First-principles data

Formula  Symmetry  Case  Functional  Adsorption energy of whole NH3 in r2SCAN [eV]
orthorhombic PrTiO3  #62  (001) surface plane  r2SCAN  -0.88
orthorhombic Ca3Zn2Ge3  #63  (010) surface plane  r2SCAN  -0.84
orthorhombic CaCoSi2  #63  (010) surface plane  r2SCAN  -0.82
Y2Mg2Si2Te  P63/mmc  (0001) surface  r2SCAN  -0.90
orthorhombic CaNiAs  #62  (101) surface plane  r2SCAN  -0.77
rhombohedral CaZr3C2N2  #166  (01-18) surface plane  r2SCAN  -0.71
HfGe  Cmcm  (010) surface  r2SCAN  -1.03
monoclinic Ca2UN3  #12  (131) surface plane  r2SCAN  -0.60
monoclinic TiNi14Si  #12  (001) surface plane  r2SCAN  -1.38
Zr3P2S2  Cmmm  (201) surface  r2SCAN  -1.05
orthorhombic K5Tl3O  #71  (100) surface plane  r2SCAN  -0.48
tetragonal BiSc4Te3  #139  (100) surface plane  r2SCAN  -1.00
NiAs-type chromium antimonide  -  (10-12) surface plane  r2SCAN  -1.21
Sr6PbGeO2  Fm-3m  (110) surface  r2SCAN  -0.68
tetragonal Ba5Hg3O  #129  (001) surface plane  r2SCAN  -0.56
K2Ba9Sn3O4  Cmmm  (010) surface  r2SCAN  -0.67